compound  case  method  remark  segregation energy at the most favorable segregation site, referenced to the lowest-energy bulk Mo site (negative means segregation is favorable) [eV]
Cu segregated to the Σ3 (112)[1-10] coherent twin STGB in body-centred cubic Mo  GB solute coverage = 1.37 atoms nm⁻²  RPBE  the same calculation in r2SCAN missed its lab check  -0.28